DFT results

Formula & Case & Functional & Remark & Result \\
\hline
MgO with a hydroxylated (111) face carrying bridging OH at an areal density of 13.1 nm⁻² & Cl atom (in ClMoO2; bonded to Mo; accepting an H bond from O) of the adsorbed product of the step O-H* + MoO2Cl2 → O-MoO2Cl* + HCl, coverage 1.09 × 10¹⁴ cm⁻² & r²SCAN on r²SCAN+rVV10 geometries & the product may have lower forms & initial-state Bader charge of Cl (no core hole) -0.64 e; Bader charge of Cl with the core hole (hole charge included) 0.06 e; number of electrons gained by the adsorbate on core-hole formation from Bader analysis, which overestimates the charge transfer 0.25 \\
clean (100) surface of silicon with p(2×2) ordering of buckled dimers & Cl atom (in Cl2Zr; bonded to Zr; one of 2 alike) of reacted ZrCl4 (split into Cl2Zr (on Si) and 2 × Cl (on Si)), coverage 0.85 × 10¹⁴ cm⁻² & r²SCAN on r²SCAN+rVV10 geometries & other products may be lower & initial-state Bader charge of Cl (no core hole) -0.58 e; Bader charge of Cl with the core hole (hole charge included) 0.09 e; number of electrons gained by the adsorbate on core-hole formation from Bader analysis, which overestimates the charge transfer 0.45; peak-to-peak variation of the initial-state chlorine 2p3/2 shift among like atoms 0.28 eV \\
adsorbate-free Co(0001) & Cl atom (bonded to 3 Co of the surface) of reacted HCl (split into Cl (on Co) and H (on Co)), coverage 1.19 × 10¹⁴ cm⁻² & r²SCAN on r²SCAN+rVV10 geometries & other products may be lower & initial-state Bader charge of Cl (no core hole) -0.54 e; Bader charge of Cl with the core hole (hole charge included) -0.05 e; number of electrons gained by the adsorbate on core-hole formation from Bader analysis, which overestimates the charge transfer 0.50 \\
bare GaAs(110) & Cl atom (bonded to Ga of the surface) of reacted HCl (split into Cl (on Ga) and H (on As)), coverage 0.74 per nm² & r²SCAN on r²SCAN+rVV10 geometries & other products may be lower & initial-state Bader charge of Cl (no core hole) -0.65 e; Bader charge of Cl with the core hole (hole charge included) 0.05 e; number of electrons gained by the adsorbate on core-hole formation from Bader analysis, which overestimates the charge transfer 0.31 \\
adsorbate-free Cu(111) & Cl atom (bonded to As, and to Cu of the surface) of intact adsorbed AsCl3, coverage 1.14 × 10¹⁴ cm⁻² & r²SCAN on r²SCAN+rVV10 geometries & at best metastable, as a reacted form is lower & initial-state Bader charge of Cl (no core hole) -0.46 e; Bader charge of Cl with the core hole (hole charge included) 0.00 e; number of electrons gained by the adsorbate on core-hole formation from Bader analysis, which overestimates the charge transfer 0.77 \\
a-InGaZnO$_{4}$ functionalized with OH at 6.9 groups/nm² & Cl atom (in Cl3HOTa; bonded to Ta; accepting an H bond from O; one of 2 alike) of the adsorbed product of the step O-TaCl4* + H2O → O-TaCl3(OH)* + HCl (earlier: TaCl5 binds at O-H and loses Cl as HCl), coverage 0.86 × 10¹⁴ cm⁻² & r²SCAN on r²SCAN+rVV10 geometries & one small patch, and a learned potential made the glass; the surface is metastable, as it has a lower form; the product may have lower forms & initial-state Bader charge of Cl (no core hole) -0.67 e; Bader charge of Cl with the core hole (hole charge included) 0.05 e; number of electrons gained by the adsorbate on core-hole formation from Bader analysis, which overestimates the charge transfer 0.21; peak-to-peak variation of the initial-state chlorine 2p3/2 shift among like atoms 0.07 eV \\
bare C54-TiSi2(001) & Cl atom (bonded to Si; one of 2 alike) of intact adsorbed SiCl4, coverage 0.64 per nm² & r²SCAN on r²SCAN+rVV10 geometries & the thin slab distorts; the surface is metastable, as it has a lower form; at best metastable, as a reacted form is lower; a charge-transfer final state, so the main line may lie higher & Bader charge of Cl with the core hole (hole charge included) -0.13 e; number of electrons gained by the adsorbate on core-hole formation from Bader analysis, which overestimates the charge transfer 0.90 \\
adsorbate-free W(110) & Cl atom (bonded to Hf, and to W of the surface; one of 3 alike) of intact adsorbed HfCl4, coverage 0.88 × 10¹⁴ cm⁻² & r²SCAN on r²SCAN+rVV10 geometries & - & initial-state Bader charge of Cl (no core hole) -0.65 e; Bader charge of Cl with the core hole (hole charge included) -0.06 e; number of electrons gained by the adsorbate on core-hole formation from Bader analysis, which overestimates the charge transfer 0.59; peak-to-peak variation of the initial-state chlorine 2p3/2 shift among like atoms 0.27 eV \\
Ir(111) with a quarter monolayer of O adsorbed at fcc hollows in a (2×2) pattern & Cl atom (in Cl3Si; bonded to Si; one of 2 alike) of reacted Si2Cl6 (split into Cl2Si (on Ir and O), Cl3OSi (with O from the slab, on Ir) and Cl (on Ir)), coverage 0.98 × 10¹⁴ cm⁻² & r²SCAN on r²SCAN+rVV10 geometries & other products may be lower & initial-state Bader charge of Cl (no core hole) -0.72 e \\
Mo(110)-(2×1) with 0.5 ML of O in threefold hollow sites & Cl atom (in Cl3Hf; bonded to Hf) of reacted HfCl4 (split into Cl3Hf (on Mo and O) and Cl (on Mo)), coverage 0.89 × 10¹⁴ cm⁻² & r²SCAN on r²SCAN+rVV10 geometries & other products may be lower & initial-state Bader charge of Cl (no core hole) -0.60 e; Bader charge of Cl with the core hole (hole charge included) 0.04 e; number of electrons gained by the adsorbate on core-hole formation from Bader analysis, which overestimates the charge transfer 0.67 \\
OH-terminated m-HfO$_{2}$(-111) (terminal OH: 2.3 nm⁻², bridging OH: 2.3 nm⁻²) & Cl atom (bonded to Al, and to Hf of the surface; one of 2 alike) of intact adsorbed AlCl3, coverage 0.76 × 10¹⁴ cm⁻² & r²SCAN on r²SCAN+rVV10 geometries & - & initial-state Bader charge of Cl (no core hole) -0.76 e; Bader charge of Cl with the core hole (hole charge included) -0.01 e; number of electrons gained by the adsorbate on core-hole formation from Bader analysis, which overestimates the charge transfer 0.18; peak-to-peak variation of the initial-state chlorine 2p3/2 shift among like atoms 0.23 eV \\
(101) surface of α-cristobalite SiO$_{2}$ with a single-silanol density of 4.9 nm⁻² & Cl atom (in Cl3HMoS; bonded to Mo; one of 3 alike) of the adsorbed product of the step O-MoCl4* + H2S → O-MoCl3(SH)* + HCl (earlier: MoCl5 binds at O-H and loses Cl as HCl), coverage 0.61 × 10¹⁴ cm⁻² & r²SCAN on r²SCAN+rVV10 geometries & the product may have lower forms & initial-state Bader charge of Cl (no core hole) -0.45 e; Bader charge of Cl with the core hole (hole charge included) 0.10 e; number of electrons gained by the adsorbate on core-hole formation from Bader analysis, which overestimates the charge transfer 0.15; peak-to-peak variation of the initial-state chlorine 2p3/2 shift among like atoms 0.38 eV \\
bare Rh(111) & Cl atom (bonded to 3 Rh of the surface) of reacted ClF3 (split into Cl (on Rh) and 3 × F (on Rh)), coverage 1.01 per nm² & r²SCAN on r²SCAN+rVV10 geometries & other products may be lower & initial-state Bader charge of Cl (no core hole) -0.37 e; Bader charge of Cl with the core hole (hole charge included) 0.01 e; number of electrons gained by the adsorbate on core-hole formation from Bader analysis, which overestimates the charge transfer 0.65 \\
F/a-Al$_{2}$O$_{3}$ at 7.2 F atoms nm⁻² & Cl atom (bonded to Ti, and to Al of the surface; Cl-Ti 2.66 Å, Cl-surface Al 2.30 Å) of intact adsorbed TiCl4, coverage 0.90 × 10¹⁴ cm⁻² & r²SCAN on r²SCAN+rVV10 geometries & one small patch, and a learned potential made the glass; the surface is metastable, as it has a lower form; partly dissociated, with a bond stretched by over 18%; a bond of the surface opens & initial-state Bader charge of Cl (no core hole) -0.79 e; Bader charge of Cl with the core hole (hole charge included) -0.05 e; number of electrons gained by the adsorbate on core-hole formation from Bader analysis, which overestimates the charge transfer 0.19 \\
uncovered (111) face of CoSi$_{2}$ with a terminal silicon–cobalt–silicon trilayer & Cl atom (bonded to Zr, and to Si of the surface; one of 2 alike) of intact adsorbed ZrCl4, coverage 0.91 × 10¹⁴ cm⁻² & r²SCAN on r²SCAN+rVV10 geometries & at best metastable, as a reacted form is lower & initial-state Bader charge of Cl (no core hole) -0.68 e; Bader charge of Cl with the core hole (hole charge included) -0.07 e; number of electrons gained by the adsorbate on core-hole formation from Bader analysis, which overestimates the charge transfer 0.50 \\
bare GaN(10-10) surface & Cl atom (in ClMoO2; bonded to Mo, and to Ga of the surface) of the adsorbed product of the step MoO2Cl2 → MoO2Cl* + Cl*, coverage 1.01 × 10¹⁴ cm⁻² & r²SCAN on r²SCAN+rVV10 geometries & the product may have lower forms & initial-state Bader charge of Cl (no core hole) -0.57 e; Bader charge of Cl with the core hole (hole charge included) 0.06 e; number of electrons gained by the adsorbate on core-hole formation from Bader analysis, which overestimates the charge transfer 0.35 \\
gaseous arsenic trichloride (AsCl3) & Cl atom (bonded to As; one of 3 alike), isolated molecule & r²SCAN on r²SCAN+rVV10 geometries & - & initial-state Bader charge of Cl (no core hole) -0.44 e; Bader charge of Cl with the core hole (hole charge included) 0.17 e \\
pristine (101) facet of anatase TiO$_{2}$ & Cl atom (bonded to Ti of the surface) of the adsorbed product of the step MoO2Cl* → MoO2* + Cl* (earlier: MoO2Cl2 dissociates at its bond to Cl), coverage 0.86 × 10¹⁴ cm⁻² & r²SCAN on r²SCAN+rVV10 geometries & the product may have lower forms & initial-state Bader charge of Cl (no core hole) -0.52 e; Bader charge of Cl with the core hole (hole charge included) 0.10 e; number of electrons gained by the adsorbate on core-hole formation from Bader analysis, which overestimates the charge transfer 0.36 \\
clean NiSi(010) surface (indexed in Pnma with b as the shortest axis) & Cl atom (bonded to Si, and to Ni of the surface) of intact adsorbed SiMe3Cl, coverage 0.89 × 10¹⁴ cm⁻² & r²SCAN on r²SCAN+rVV10 geometries & the thin slab distorts; the surface is metastable, as it has a lower form; at best metastable, as a reacted form is lower & initial-state Bader charge of Cl (no core hole) -0.76 e; Bader charge of Cl with the core hole (hole charge included) -0.10 e; number of electrons gained by the adsorbate on core-hole formation from Bader analysis, which overestimates the charge transfer 0.30 \\
clean (100) surface of germanium with p(2×2) ordering of buckled dimers & Cl atom (bonded to Mo) of intact adsorbed MoO2Cl2, coverage 0.78 × 10¹⁴ cm⁻² & r²SCAN on r²SCAN+rVV10 geometries & - & initial-state Bader charge of Cl (no core hole) -0.49 e \\
gaseous tetrachlorooxomolybdenum (MoOCl4) & Cl atom (bonded to Mo; one of 4 alike), in the isolated-molecule limit & r²SCAN on r²SCAN+rVV10 geometries & - & initial-state Bader charge of Cl (no core hole) -0.42 e; Bader charge of Cl with the core hole (hole charge included) 0.13 e \\
amorphous Si$_{3}$N$_{4}$ surface with 4.3 NH$_{2}$ and 4.3 NH groups per nm² & Cl atom (bonded to Si) of intact adsorbed SiH2Cl2, coverage 0.86 × 10¹⁴ cm⁻² & r²SCAN on r²SCAN+rVV10 geometries & one small patch, and a learned potential made the glass; the surface is metastable, as it has a lower form & initial-state Bader charge of Cl (no core hole) -0.76 e; Bader charge of Cl with the core hole (hole charge included) 0.01 e; number of electrons gained by the adsorbate on core-hole formation from Bader analysis, which overestimates the charge transfer 0.13 \\
bare TiN(100) surface & Cl atom (bonded to B, and to Ti of the surface; one of 3 alike) of intact adsorbed BCl3, coverage 0.86 × 10¹⁴ cm⁻² & r²SCAN on r²SCAN+rVV10 geometries & - & initial-state Bader charge of Cl (no core hole) -0.72 e; Bader charge of Cl with the core hole (hole charge included) -0.06 e; number of electrons gained by the adsorbate on core-hole formation from Bader analysis, which overestimates the charge transfer 0.41; peak-to-peak variation of the initial-state chlorine 2p3/2 shift among like atoms 0.17 eV \\
AlN(10-10), with one NH2 on each top Al and one H on each top N & Cl atom (in AlClH2N; bonded to Al; accepting 2 H bonds from N) of the adsorbed product of the step N-AlMeCl* + NH3 → N-AlCl(NH2)* + CH4 (earlier: AlMe2Cl monomer binds at N-H and loses Me as CH4), coverage 1.08 per nm² & r²SCAN on r²SCAN+rVV10 geometries & the product may have lower forms & initial-state Bader charge of Cl (no core hole) -0.83 e; Bader charge of Cl with the core hole (hole charge included) -0.02 e; number of electrons gained by the adsorbate on core-hole formation from Bader analysis, which overestimates the charge transfer 0.17 \\
bare RuAl(110) & Cl atom (in Cl3OW; bonded to W, and to Al and 2 Ru of the surface) of reacted WOCl4 (split into Cl3OW (on Al and Ru) and Cl (on Al and Ru)), coverage 1.00 per nm² & r²SCAN on r²SCAN+rVV10 geometries & other products may be lower & initial-state Bader charge of Cl (no core hole) -0.64 e; Bader charge of Cl with the core hole (hole charge included) -0.12 e; number of electrons gained by the adsorbate on core-hole formation from Bader analysis, which overestimates the charge transfer 0.60 \\
distorted, bare (100) slab of cubic TaN & Cl atom (bonded to Al, and to Ta of the surface; one of 2 alike) of intact adsorbed AlCl3, coverage 0.65 × 10¹⁴ cm⁻² & r²SCAN on r²SCAN+rVV10 geometries & the thin slab distorts; the surface is metastable, as it has a lower form & initial-state Bader charge of Cl (no core hole) -0.78 e; Bader charge of Cl with the core hole (hole charge included) -0.08 e; number of electrons gained by the adsorbate on core-hole formation from Bader analysis, which overestimates the charge transfer 0.33 \\
single Cl atom inserted into amorphous Ta$_{4}$N$_{5}$ & in one cell, at the most stable site, with nearby atoms Ta 2.38, Ta 2.45, Ta 2.48, N 2.68 Å away & r2SCAN & a most stable site has a host atom moved to another place, and a lower one may have been missed; a learned potential made the glass & Bader atomic charge q(Cl) -0.65 e; rough estimate of the partial volume of chlorine 17.8 Å3; largest single-atom displacement in the host matrix (species: N) 2.21 angstrom \\